Computed values

- Si(001) 2×1 surface, H-terminated away from the reaction site, with one Ge atom immediately beneath the site, reaction Si2H6(g) → SiH3* + SiH3* (dissociative adsorption) at the two atoms of one dimer (bare Si and bare Si), 2.36 nm² cell: transition-state theory on rev-vdW-DF2//r2SCAN+rVV10 (remark: r2SCAN+rVV10 missed its lab check on barriers) log10 of the gas-surface reaction rate in s⁻¹ per free site at a reactant gas pressure of 1 Torr and 400 °C 0.9, log10 of the gas-surface reaction rate in s⁻¹ per free site at a reactant gas pressure of 1 Torr and 600 °C 1.1, log10 of the gas-surface reaction rate in s⁻¹ per free site at a reactant gas pressure of 1 Torr and 800 °C 1.3, log10 of the gas-surface reaction rate in s⁻¹ per free site at a reactant gas pressure of 1 Torr and 1000 °C 1.4, log k (base 10, s⁻¹) referenced to the adsorbed state, T = 400 °C 9.0, log k (base 10, s⁻¹) referenced to the adsorbed state, T = 600 °C 9.8
- orthorhombic ordered Hf0.5Zr0.5O2 (Cmmm), Au atom occupying a Zr lattice site: DFT-HSE06 (remark: a further charge may be stable) maximum stable charge state 1 e, minimum stable charge q_min -3 e
- the gas-phase reaction Fe(C2H4)(CO)4 → Fe(CO)4 + C2H4: a collision-limit estimate on ωB97M(2)//PBE0-D3(BJ) (remark: not checked against measurements; far from the other functionals; a ground state's spin is unsure) log10 of an upper bound on the high-pressure rate constant in s⁻¹ at 200 °C -4.4, log10 of an upper bound on the high-pressure rate constant in s⁻¹ at 300 °C -0.2, log10 of an upper bound on the high-pressure rate constant in s⁻¹ at 400 °C 2.7
- the gas-phase reaction HN(CH3)2 → CH3NCH2 + H2: ωB97M-V//PBE0-D3(BJ) (remark: not checked against measurements) reaction enthalpy at 298 K 102.9 kJ mol⁻¹
- aminated monoclinic HfO2(001) surface with 3.8 NH2 and 3.8 OH groups per nm² (all in bridging sites), full inhibitor layer of butanethiol (bound by BuSH + NH2* → C4H9S* + NH3), 1.06 nm² cell, 3.8 molecules per nm²: r2SCAN+rVV10 (remark: the slab has a lower form) mean surface-adsorbate S-Hf bond length 2.69 Å, mean Q_Bader of a molecule's largest adsorbed fragment -0.57 e, dipole moment change per cell with respect to the uninhibited surface (positive end outward = positive) -0.49 e Å
- ligand dissociation AlH2(N(CH3)2)* → AlH2* + N(CH3)2* on the Al/Co-terminated (110) facet of CoAl: r2SCAN+rVV10//rev-vdW-DF2 (remark: this method puts whole depositions too far uphill; the slab's lower magnetic state isn't used) ΔE_rxn (species adsorbed separately) 0.72 eV
- F on O's site in amorphous Ga-Zn oxide (Ga:Zn = 1:1), at an O site originally bonded to Ga at 1.80 Å, Zn at 1.85 Å, Zn at 1.96 Å: HISS (remark: a learned potential made the glass; not checked against measurements; one site in one model; the ion has left its site, so it's more like an interstitial near a neutral vacancy; includes a lasting rearrangement of the glass) (1+/1-) defect level below the bottom of the conduction band 0.22 eV
- cubic silicon (Fd-3m), carbon on the silicon site at the undissociated 60° dislocation, Burgers vector 1/2⟨110⟩, line along ⟨110⟩, glide plane (111), core structure: glide set, with a 5/7 ring and its core atoms paired along the line, one defect per 15.4 Å of line: HSE06 on r2SCAN geometries (remark: not checked against measurements) most stable charge state at the dislocation core with the Fermi level at mid-gap 0.00 e, ground-state charge of the defect in bulk material away from the dislocation, EF at the middle of the band gap 0.00 e